Computed values

YSc2N3 (space group Cmcm) by r2SCAN => heat of formation -1.98 eV per atom
BaZrTe6 (space group Amm2) by PBE+D3(BJ) (remark: doubtful) => DOS near EF (about ±0.2 eV) 0.365 states/eV per atom